First-principles data

Q: What does hybrid DFT (HSE06) give for Sc on Zr's site next to Ta on Zr's site in monoclinic ZrO2 in P21/c (in its lowest form at each charge) (remark: the supercell may bias an open shell's anisotropy; its two charges lie on unlike sites or axes; not checked against measurements)?
A: The (0/-1) charge transition level above the VBM at -1.5% hydrostatic volume change is 4.859 eV, the (0/-1) charge transition level above the VBM at +1.5% hydrostatic volume change is 4.792 eV, the defect level E(0/-1) − Ev, (001) biaxial strain of -2% is 4.993 eV, the defect level E(0/-1) − Ev, (001) biaxial strain of +2% is 4.691 eV, the thermodynamic transition level ε(0/-1) relative to the valence band maximum, uniaxial stress along [100] giving -1% strain is 4.865 eV and the thermodynamic transition level ε(0/-1) relative to the valence band maximum, uniaxial stress along [100] giving +1% strain is 4.765 eV.

Q: What does hybrid DFT (HSE06) give for hydrogen in an interstitial position paired with a zirconium dopant on a silicon site (Hᵢ–Zr_Si) in low quartz (SiO₂) (global-minimum configuration found for each charge state) (remark: not checked against measurements)?
A: The (+1/-1) charge transition level above the VBM at -1.5% hydrostatic volume change is 4.895 eV, the (+1/-1) charge transition level above the VBM at +1.5% hydrostatic volume change is 4.862 eV, the defect level E(+1/-1) − Ev, (001) biaxial strain of -2% is 4.913 eV, the defect level E(+1/-1) − Ev, (001) biaxial strain of +2% is 4.856 eV, the CTL (+1/-1) from the valence band edge at -1% strain, [100] uniaxial loading, most favourable orientation is 4.892 eV and the CTL (+1/-1) from the valence band edge at +1% strain, [100] uniaxial loading, most favourable orientation is 4.865 eV.

Task: estimate the hybrid DFT (HSE06) result for a beryllium dopant on a silicon site paired with a beryllium dopant on a silicon site (Be_Si–Be_Si) in 4H-SiC (global-minimum configuration found for each charge state) (remark: the pair may not be bound; not checked against measurements).
Answer: (-1/-2) charge transition level above the VBM at -1.5% hydrostatic volume change 0.869 eV, (-1/-2) charge transition level above the VBM at +1.5% hydrostatic volume change 0.886 eV, defect level E(-1/-2) − Ev, (001) biaxial strain of -2% 0.822 eV, defect level E(-1/-2) − Ev, (001) biaxial strain of +2% 0.843 eV, CTL (-1/-2) from the valence band edge at -1% strain, [100] uniaxial loading, most favourable orientation 0.767 eV and CTL (-1/-2) from the valence band edge at +1% strain, [100] uniaxial loading, most favourable orientation 0.824 eV

Q: What does hybrid DFT (HSE06) give for a zirconium dopant on an aluminum site paired with a germanium dopant on an aluminum site (Zr_Al–Ge_Al) in AlN (global-minimum configuration found for each charge state) (remark: the pair may not be bound; its two charges lie on unlike sites or axes; not checked against measurements)?
A: The (+2/0) charge transition level above the VBM at -1.5% hydrostatic volume change is 3.940 eV, the (+2/0) charge transition level above the VBM at +1.5% hydrostatic volume change is 3.830 eV, the defect level E(+2/0) − Ev, (001) biaxial strain of -2% is 4.068 eV, the defect level E(+2/0) − Ev, (001) biaxial strain of +2% is 3.684 eV, the CTL (+2/0) from the valence band edge at -1% strain, [100] uniaxial loading, most favourable orientation is 3.921 eV and the CTL (+2/0) from the valence band edge at +1% strain, [100] uniaxial loading, most favourable orientation is 3.846 eV.

Q: What does hybrid DFT (HSE06) give for a lithium dopant on a magnesium site paired with a gallium dopant on a magnesium site (Li_Mg–Ga_Mg) in MgO (global-minimum configuration found for each charge state) (remark: the supercell may bias an open shell's anisotropy; not checked against measurements)?
A: The (+1/0) charge transition level above the VBM at -1.5% hydrostatic volume change is 0.017 eV, the (+1/0) charge transition level above the VBM at +1.5% hydrostatic volume change is 0.059 eV, the defect level (+1/0) above Ev with +2% biaxial strain in the (001) plane, in the energetically preferred orientation is 0.056 eV and the CTL (+1/0) from the valence band edge at +1% strain, [110] uniaxial loading, most favourable orientation is 0.014 eV.

Task: estimate the hybrid DFT (HSE06) result for a substitutional arsenic impurity paired with a substitutional arsenic impurity (As_Ge–As_Ge) in Ge (global-minimum configuration found for each charge state) (remark: the pair may not be bound).
Answer: (+1/0) charge transition level above the VBM at -1.5% hydrostatic volume change 0.433 eV, (+1/0) charge transition level above the VBM at +1.5% hydrostatic volume change 0.461 eV, defect level (+1/0) above Ev with -2% biaxial strain in the (001) plane, in the energetically preferred orientation 0.324 eV, defect level (+1/0) above Ev with +2% biaxial strain in the (001) plane, in the energetically preferred orientation 0.293 eV, CTL (+1/0) from the valence band edge at -1% strain, [110] uniaxial loading, most favourable orientation 0.379 eV and CTL (+1/0) from the valence band edge at +1% strain, [110] uniaxial loading, most favourable orientation 0.419 eV

Q: What does hybrid DFT (HSE06) give for a phosphorus dopant on a nitrogen site paired with a manganese dopant on a gallium site (P_N–Mn_Ga) in GaN (global-minimum configuration found for each charge state) (remark: not checked against measurements)?
A: The (+2/+1) charge transition level above the VBM at -1.5% hydrostatic volume change is 0.491 eV, the (+2/+1) charge transition level above the VBM at +1.5% hydrostatic volume change is 0.487 eV, the defect level E(+2/+1) − Ev, (001) biaxial strain of -2% is 0.531 eV, the defect level E(+2/+1) − Ev, (001) biaxial strain of +2% is 0.319 eV, the CTL (+2/+1) from the valence band edge at -1% strain, [100] uniaxial loading, most favourable orientation is 0.418 eV and the CTL (+2/+1) from the valence band edge at +1% strain, [100] uniaxial loading, most favourable orientation is 0.400 eV.

Task: estimate the hybrid DFT (HSE06) result for Ge on Y's site next to Hf on Y's site in cubic Y2O3 in Ia-3 (in its lowest form at each charge) (remark: the supercell may bias an open shell's anisotropy; not checked against measurements).
Answer: (-1/-2) charge transition level above the VBM at -1.5% hydrostatic volume change 5.156 eV, (-1/-2) charge transition level above the VBM at +1.5% hydrostatic volume change 5.041 eV, defect level (-1/-2) above Ev with -2% biaxial strain in the (001) plane, in the energetically preferred orientation 5.162 eV, defect level (-1/-2) above Ev with +2% biaxial strain in the (001) plane, in the energetically preferred orientation 4.959 eV, CTL (-1/-2) from the valence band edge at -1% strain, [110] uniaxial loading, most favourable orientation 5.107 eV and CTL (-1/-2) from the valence band edge at +1% strain, [110] uniaxial loading, most favourable orientation 5.087 eV

Q: What does hybrid DFT (HSE06) give for a tungsten dopant on a hafnium site paired with a carbon dopant on an oxygen site (W_Hf–C_O) in ordered Hf₀.₅Zr₀.₅O₂ in Pc, monoclinic (ordered alloy, lowest-energy configuration for each charge state) (remark: the supercell may bias an open shell's anisotropy; its two charges lie on unlike sites or axes; not checked against measurements)?
A: The (-1/-2) charge transition level above the VBM at -1.5% hydrostatic volume change is 4.923 eV, the (-1/-2) charge transition level above the VBM at +1.5% hydrostatic volume change is 4.795 eV, the defect level E(-1/-2) − Ev, (001) biaxial strain of -2% is 4.904 eV, the defect level E(-1/-2) − Ev, (001) biaxial strain of +2% is 4.761 eV, the thermodynamic transition level ε(-1/-2) relative to the valence band maximum, uniaxial stress along [100] giving -1% strain is 4.853 eV and the thermodynamic transition level ε(-1/-2) relative to the valence band maximum, uniaxial stress along [100] giving +1% strain is 4.855 eV.

Q: What does hybrid DFT (HSE06) give for nitrogen in an interstitial position paired with a tin dopant on a hafnium site (Nᵢ–Sn_Hf) in monoclinic HfO₂ (global-minimum configuration found for each charge state) (remark: the supercell may bias an open shell's anisotropy; not checked against measurements)?
A: The (0/-1) charge transition level above the VBM at -1.5% hydrostatic volume change is 2.552 eV, the (0/-1) charge transition level above the VBM at +1.5% hydrostatic volume change is 2.520 eV, the defect level E(0/-1) − Ev, (001) biaxial strain of -2% is 2.544 eV, the defect level E(0/-1) − Ev, (001) biaxial strain of +2% is 2.524 eV, the thermodynamic transition level ε(0/-1) relative to the valence band maximum, uniaxial stress along [100] giving -1% strain is 2.599 eV and the thermodynamic transition level ε(0/-1) relative to the valence band maximum, uniaxial stress along [100] giving +1% strain is 2.452 eV.

Task: estimate the hybrid DFT (HSE06) result for a zirconium dopant on a scandium site paired with an aluminum dopant on a scandium site (Zr_Sc–Al_Sc) in cubic Sc₂O₃ in Ia3̄, cubic (global-minimum configuration found for each charge state) (remark: the supercell may bias an open shell's anisotropy; not checked against measurements).
Answer: (0/-1) charge transition level above the VBM at -1.5% hydrostatic volume change 5.202 eV, (0/-1) charge transition level above the VBM at +1.5% hydrostatic volume change 5.104 eV, defect level (0/-1) above Ev with -2% biaxial strain in the (001) plane, in the energetically preferred orientation 5.157 eV, defect level (0/-1) above Ev with +2% biaxial strain in the (001) plane, in the energetically preferred orientation 4.992 eV, CTL (0/-1) from the valence band edge at -1% strain, [110] uniaxial loading, most favourable orientation 5.142 eV and CTL (0/-1) from the valence band edge at +1% strain, [110] uniaxial loading, most favourable orientation 5.106 eV

Q: What does hybrid DFT (HSE06) give for Au on Si's site next to C on Si's site in diamond cubic Si in Fd-3m (in its lowest form at each charge)?
A: The (+1/0) charge transition level above the VBM at -1.5% hydrostatic volume change is 0.261 eV, the (+1/0) charge transition level above the VBM at +1.5% hydrostatic volume change is 0.265 eV, the defect level (+1/0) above Ev with -2% biaxial strain in the (001) plane, in the energetically preferred orientation is 0.087 eV, the defect level (+1/0) above Ev with +2% biaxial strain in the (001) plane, in the energetically preferred orientation is 0.014 eV, the CTL (+1/0) from the valence band edge at -1% strain, [110] uniaxial loading, most favourable orientation is 0.152 eV and the CTL (+1/0) from the valence band edge at +1% strain, [110] uniaxial loading, most favourable orientation is 0.239 eV.

Task: estimate the hybrid DFT (HSE06) result for a nitrogen vacancy paired with a titanium dopant on a silicon site (V_N–Ti_Si) in beta-Si₃N₄ (global-minimum configuration found for each charge state) (remark: the supercell may bias an open shell's anisotropy; not checked against measurements).
Answer: (0/-1) charge transition level above the VBM at -1.5% hydrostatic volume change 2.882 eV, (0/-1) charge transition level above the VBM at +1.5% hydrostatic volume change 2.790 eV, defect level E(0/-1) − Ev, (001) biaxial strain of -2% 2.976 eV, defect level E(0/-1) − Ev, (001) biaxial strain of +2% 2.698 eV, CTL (0/-1) from the valence band edge at -1% strain, [100] uniaxial loading, most favourable orientation 2.836 eV and CTL (0/-1) from the valence band edge at +1% strain, [100] uniaxial loading, most favourable orientation 2.759 eV

Q: What does hybrid DFT (HSE06) give for an oxygen vacancy paired with an yttrium dopant on a lanthanum site (V_O–Y_La) in hexagonal La₂O₃ in P3̄m1, trigonal (global-minimum configuration found for each charge state) (remark: the supercell may bias an open shell's anisotropy; not checked against measurements)?
A: The (+1/0) charge transition level above the VBM at -1.5% hydrostatic volume change is 4.179 eV, the (+1/0) charge transition level above the VBM at +1.5% hydrostatic volume change is 4.132 eV, the defect level E(+1/0) − Ev, (001) biaxial strain of -2% is 4.088 eV, the defect level E(+1/0) − Ev, (001) biaxial strain of +2% is 4.120 eV, the CTL (+1/0) from the valence band edge at -1% strain, [100] uniaxial loading, most favourable orientation is 4.123 eV and the CTL (+1/0) from the valence band edge at +1% strain, [100] uniaxial loading, most favourable orientation is 4.144 eV.